Calculated properties

monoclinic zirconia (space group P2_1/c), fluorine–yttrium complex (F_O–Y_Zr), charge +1, spin 1/2, on the O site with 3 Zr at a mean 2.09 Å, about C1 symmetry, nucleus: O with 3 Zr at 2.07 to 2.18 Å, 2.59 Å from the atom with the most spin
functional: HSE06
principal component of A(¹⁷O) with the smallest absolute value: 0.18 MHz
intermediate-magnitude principal value of the ¹⁷O hyperfine tensor: 0.29 MHz
¹⁷O principal hyperfine coupling constant (largest in magnitude): -57.5 MHz
core contribution to the ¹⁷O Fermi contact term: 16.4 MHz

cubic yttrium oxide, bismuth-for-yttrium substitution (Bi_Y), charge +1, spin 1/2, on the Y site with 6 O at a mean 2.28 Å, about S6 symmetry, nucleus: O with 1 Bi at 2.26 Å and 3 Y at 2.29 to 2.37 Å, 2.26 Å from the atom with the most spin, mean of 6 alike
functional: HSE06
remark: this charge is never the stable one
principal component of A(¹⁷O) with the smallest absolute value: -20.1 MHz
intermediate-magnitude principal value of the ¹⁷O hyperfine tensor: -20.3 MHz
¹⁷O principal hyperfine coupling constant (largest in magnitude): -80.9 MHz
core contribution to the ¹⁷O Fermi contact term: 16.6 MHz

monoclinic hafnium oxide (space group P2_1/c), zirconium–nitrogen complex (Zr_Hf–N_i), charge 0, spin 1/2, about C1 symmetry, nucleus: O with 1 N at 1.38 Å, 2 Hf at 2.16 to 2.22 Å and 1 Zr at 2.32 Å, 1.38 Å from the atom with the most spin
functional: HSE06
remark: this charge is never the stable one
principal component of A(¹⁷O) with the smallest absolute value: 14.0 MHz
intermediate-magnitude principal value of the ¹⁷O hyperfine tensor: 17.9 MHz
¹⁷O principal hyperfine coupling constant (largest in magnitude): -94.8 MHz
core contribution to the ¹⁷O Fermi contact term: 29.5 MHz

tetragonal SrTiO3 (space group I4/mcm), Na on Sr's site next to Sc on Ti's site, charge -1, spin 1/2, about C1 symmetry, nucleus: O with 2 Ti at 1.90 to 2.08 Å and 2 Sr at 2.64 to 2.67 Å, 2.6 Å from the atom with the most spin
functional: HSE06
remark: this charge is never the stable one; some of the distortion may be the host's own
principal component of A(¹⁷O) with the smallest absolute value: 1.82 MHz
intermediate-magnitude principal value of the ¹⁷O hyperfine tensor: 2.20 MHz
¹⁷O principal hyperfine coupling constant (largest in magnitude): -53.4 MHz
core contribution to the ¹⁷O Fermi contact term: 16.1 MHz